{"formula": "Ge_Mg + V_Mg co-doped rocksalt MgO (2 and 2 per 16 f.u.)", "case": "lowest arrangement found, stress-free, space group P4mm, pseudocubic axes a ≤ b ≤ c, single domain at 0 K and fixed strain", "xc": "r2SCAN+rVV10 with PBEsol's Born charges and ε∞", "remark": "not checked against measurements; functionals disagree on whether it's polar; seems to include a switch that may be irreversible; the cell is polar, so this may be a frozen ferroelectric's response; r2SCAN+rVV10 misses the rise in permittivity seen in real (Be,Mg)O films", "large-signal ε_r (E ∥ a, ±1 MV/cm)": 64.0, "induced dipole moment per unit volume along a at 1 MV/cm (stiffer bias polarity) [μC/cm2]": 3.40, "capacitive energy density at an a-axis electric field of 1 MV/cm with the stiffer polarity [J/cm³]": 1.58, "a-axis polarisation induced by a field of 1 MV/cm in the more polarisable sense [μC/cm2]": 7.76, "dielectric energy density under 1 MV/cm applied in the more polarizable sense along a [J/cm³]": 1.25}
{"formula": "(Zn, Ta) co-doped anatase TiO2 (4 Zn_Ti + 8 Ta_Ti in 12 f.u.)", "case": "lowest arrangement found, stress-free, space group P-1, the ideal anatase cell's axes a ≤ b, single domain at 0 K and fixed strain", "xc": "LDA", "remark": "the same calculation in r2SCAN+rVV10 missed its lab check", "dielectric constant along b between fields of ±1 MV/cm": 24.2, "induced polarisation along the b axis at 1 MV/cm [μC/cm2]": 2.06, "stored energy density U under an electric field of 1 MV/cm along b [J/cm³]": 1.03}